- SiI<sub>3</sub>At [Pmn2<sub>1</sub>], at 2 GPa: mTASK hole mass (harmonic mean over directions) 0.884 m_e
- Be<sub>2</sub>STe [I-42d]: TASK hole mass (harmonic mean over directions) 0.567 m_e
- barium zincate [P3<sub>1</sub>21], (10-10) biaxial strain, ε = -2.4%: mBJ hole mass (harmonic mean over directions) 2.788 m_e
- InTlF<sub>6</sub> [R-3], using the InRhF<sub>6</sub> cell parameters: MS2 calculated smallest direct gap 3.286 eV
- CaPdSnGe [R3m]: PET-MAD-S 1.6 (machine-learned potential) lowest optical phonon at the zone centre (negative if imaginary) 110.9 cm⁻¹
- TiTaNiSi<sub>3</sub> [Amm2]: GGA-PBEsol density of states within about 0.2 eV of the Fermi level 0.586 states/eV per atom
- VSnO<sub>2</sub> [R-3m]: MACE-MPA-0 (machine-learned potential) volume 14.1 Å³/atom
- LaCe2Sn3Bi6 [C2/m], +3% uniaxial strain along [010]: GGA-PBEsol density of states within about 0.4 eV of the Fermi level 1.701 states/eV per atom, energy relative to the unstrained cell 4.331 meV/atom, uniaxial stress, positive in tension 1.538 GPa
- orthorhombic Ag2 Ge1 S2 Se2 Zn1 [Fmm2]: r²SCAN formation energy -0.41 eV/atom
- Mg<sub>3</sub>Hg<sub>2</sub>S<sub>3</sub>Te<sub>2</sub> [I-4m2]: PET-MAD-S 1.6 (machine-learned potential) elastic constant C44 24.36 GPa, Poisson's ratio (Hill average) 0.339, longitudinal speed of sound in a polycrystal 3.811 km/s, transverse speed of sound in a polycrystal 1.881 km/s, elastic Debye temperature 207.6 K
- BaSnCl<sub>4</sub> [P4/mmm]: QSGW calculated smallest direct gap 6.099 eV
- Au<sub>2</sub>Mo<sub>2</sub>O<sub>7</sub> [P-1]: SevenNet-0 (machine-learned potential) lowest optical phonon at the zone centre (negative if imaginary) 35.97 cm⁻¹
- lead(II) oxide [P6<sub>3</sub>mc]: RPA@r2SCAN energy relative to the P4/nmm structure 235.3 meV/atom
- L10-ordered MnGa, under uniaxial strain of +3% in the [110] direction: r²SCAN (remark: not the ground state) density of states within about 0.4 eV of the Fermi level 0.721 states/eV per atom, largest spin moment on one atom 2.845 μB
- Sc<sub>4</sub>MoIr<sub>3</sub> [I4/mmm]: HSE06 (remark: doubtful) magnetic moment 0.33 μB/atom
- Zn<sub>5</sub>SeTe<sub>4</sub> [Cm], under uniaxial strain of +3% in the [001] direction: r²SCAN electron effective mass 0.11 m_e